DFT results

rev-vdW-DF2 run on *MoO₂Br₂ + *B → *MoO₂Br + *BBr on Mo(321) (remark: this method missed its lab check; the saddle has no imaginary mode on a rigid slab; close to its periodic image, so may depend on the cell's size; the barrier may be too low, as DFT didn't follow the whole path) finished: E_a relative to separately adsorbed reactants = 1.43 eV
optB88-vdW//rev-vdW-DF2 run on the reaction Ru(CH2CHCHCH2)(PhEt)* + O* → Ru(PhEt)* + CH2CHCHCH2O* on Ru(0001), PhEt: ethylbenzene (remark: the same calculation in rev-vdW-DF2 missed its lab check; only an estimate, as no saddle converged) finished: E_a relative to separately adsorbed reactants = 2.00 eV
r2SCAN+rVV10//rev-vdW-DF2 run on the reaction cyclo[C(CHCH2)CHCHCHCH]* + O* → cyclo[C(CHCH)CHCHCHCH]* + OH* on Rh(111) (remark: the same calculation in rev-vdW-DF2 missed its lab check; the slab's lower magnetic state isn't used) finished: E_a relative to separately adsorbed reactants = 1.54 eV
rev-vdW-DF2 run on *IrF₆ + *H → *IrF₅ + *HF on Ir(111) (remark: this method missed its lab check; the saddle is only one stage's, and another may be higher; DFT didn't follow the whole path) finished: E_a relative to separately adsorbed reactants = 0.90 eV